Computed values

## amorphous Ga-Zn-O with Ga:Zn = 2:1, Ga atom (bonded to 4 O at 1.84 to 1.89 Å) (the lower in coupling of 2 such), non-defective cell, melt-quench realization 4
LAK on r²SCAN geometries results
remark: such values missed their lab check; a learned potential made the glass
quadrupole coupling C_Q of ⁷¹Ga: 9.9 MHz

## CoCl2(g) + (CH3)2NNH2(g) → Co(CH3N(CH3)NH)Cl(g) + HCl(g)
ωB97X-D3(BJ) results
Co-Cl distance (reacting bond in the first reactant): 2.09 Å
Co-Cl Mayer bond order (reacting bond in the first reactant): 1.13
Hirshfeld charge on the Co in the first reactant: 0.44 e
H-N distance (reacting bond in the second reactant): 1.01 Å
H-N Mayer bond order (reacting bond in the second reactant): 0.99